## NbSi5CGe5 in P3m1, trigonal
GFN1-xTB (tight binding) results
remark: doubtful: it relaxed to a cell whose proportions differ from the given one's by over 8%
volume: 20.4 Å³/atom

## Ti2Al2C3 in C2/m, monoclinic
r2SCAN results
density of states within about 0.2 eV of the Fermi level: 0.344 states/eV per atom

## FeAu7 in I4/mmm, tetragonal
HSE06 results
volume: 17.3 Å³/atom

## K2AgCl in Cmcm, orthorhombic
GAM results
volume: 36.6 Å³/atom

## Li3N in P6/mmm, +2% biaxial strain in the (0001) plane, other dimensions held
r2SCAN results
remark: doubtful: two programs disagree under PBEsol
lowest optical phonon at the zone centre (negative if imaginary): 67.12 cm⁻¹

## InB4P3As2 in R3m, rhombohedral
r2SCAN results
density of states within about 0.2 eV of the Fermi level: 0.157 states/eV per atom

## Pb2Cd3SnS6 in P3m1
HSE06 results
theoretical smallest direct gap: 1.069 eV

## ordered Cd0.75Hg0.25S in Amm2, orthorhombic
Stillinger-Weber (force field) results
volume: 24.9 Å³/atom

## lithium iron dioxide in I41/amd, tetragonal, two-up, two-down spin sequence
LDA results
net moment: 0.00 μB/atom

## L10 NiPt, under biaxial strain of -1.2% in the (100) plane
HSE06 results
net moment: 0.73 μB/atom
measured: unstrained NiPt (disordered, Fm-3m): saturation moment per atom = 0.25 μB (disordered, vibrating sample magnetometer)

## CdAlSbS in R3m, rhombohedral
HSEsol results
theoretical smallest direct gap: 0.893 eV

## ScPtCuSn in F-43m, cubic
PBEsol results
remark: without LO-TO splitting
top optical phonon: 223 cm-1